Calculated properties

Compound & Symmetry & System & experiment & Method & Remark & Calculated electronic band gap [eV] \\
\hline
cubic ordered Cd0.75Hg0.25Se & Pm-3m & - & - & DFT (PBEsol) & - & 0.00 \\
cubic ZrPbS3 & Pm-3m & - & - & HSE06 hybrid DFT & - & 1.20 \\
NiPdSn2S6 & Cm & - & - & HSE06 hybrid DFT & - & 2.03 \\
orthorhombic Ga2CoHf & Cmcm & +2% biaxial strain in the (100) plane, other dimensions held & - & HSE06 hybrid DFT & - & 0.00 \\
SrZrSbPO8 & Cm & - & - & HSE06 hybrid DFT & - & 4.84 \\
orthorhombic Sc2PSe & Pmmn & +0.75% biaxial strain in the (001) plane & - & HSE12 & - & 0.00 \\
rhombohedral Ni2Fe2Mn3 & R3m & - & - & r2SCAN meta-GGA & - & 0.00 \\
NiAg2Mn2O6 & R3 & - & - & AM05 & - & 0.66 \\
Ti3Al & P63/mmc & +3.6% shear strain between [1-100] and [0001] & unstrained Ti3Al (P63/mmc): band gap = 0 eV (metallic, no gap) & r2SCAN+rVV10 & - & 0.00 \\
orthorhombic Sc5PTe4 & Immm & - & - & DFT (PBEsol) & - & 0.00 \\
Ga5AlP2Sb4 & C2 & - & - & DFT (PBEsol) & - & 0.54 \\
monoclinic Zn8HgBeSe6Te4 & C2 & - & - & r2SCANh & - & 1.91 \\
orthorhombic PdPtSi & Amm2 & -1.5% uniaxial strain along [100] & - & DFT (PBEsol) & - & 0.00 \\
hexagonal PbFeTi & P6_3/mmc & - & - & SCAN+rVV10 & not the ground state; doubtful & 0.00 \\
tetragonal GaNiLu2 & P4/mmm & - & - & SG4 & - & 0.00 \\
hexagonal AuMn5 & P-62m & - & - & AM05+SOC & - & 0.00 \\
monoclinic Zn3HgSSe3 & Cm & - & - & HSE06 hybrid DFT & - & 1.59 \\
alpha-CF4 & - & at 8 GPa & - & CAM-B3LYP & - & 16.27 \\
rhombohedral GaZnAg2Y4 & R-3m & - & - & HSE06 hybrid DFT & - & 0.00 \\
tetragonal W8Mo & I4/mmm & - & - & OFR2 & - & 0.00 \\
rhombohedral Sn8Si7C & R3m & at 4 GPa & - & DFT (PBEsol) & - & 0.00 \\
cubic In2Sc6N & Fm-3m & +3% biaxial strain in the (111) plane & - & HSE12 & - & 0.00 \\
orthorhombic Cu2PbSiTe4 & I222 & - & - & HSE06 hybrid DFT & - & 0.64 \\
trigonal SnMg4SiO8 & P3m1 & -1% uniaxial strain along [1-100] & - & HSE06 hybrid DFT & - & 4.80 \\
orthorhombic Zn2HgMgTe4 & Amm2 & - & - & ωB97X & - & 5.56 \\
R-Nb2O5 & C2/m & +0.75% biaxial strain in the (100) plane & unstrained Nb2O5 (amorphous): band gap = 3.4 eV & r2SCAN meta-GGA & - & 2.77 \\
InAl3SbAs3 & P3m1 & +2% biaxial strain in the (0001) plane, other dimensions held & - & AM05 & - & 0.38 \\
tetragonal HfO2 & I4_1/amd & on the lattice of AmO2 & unstrained HfO2 (monoclinic, P21/c): band gap = 5.7 eV & PBEsol+U & - & 3.81 \\
tetragonal AgCoTi6 & I4/mmm & - & - & HSE06 hybrid DFT & - & 0.00 \\
orthorhombic Fe2AgSbTe4 & Aem2 & -2.4% biaxial strain in the (001) plane & - & HSE06 hybrid DFT & doubtful & 0.28 \\
NiC2N2SeS & Cm & spins up-up-down & - & HSE06 hybrid DFT & - & 2.76 \\
monoclinic Hf2GeSiO8 & P2/m & on the lattice of Hf2SnSiO8 & - & DD-RSH-CAM & - & 4.33 \\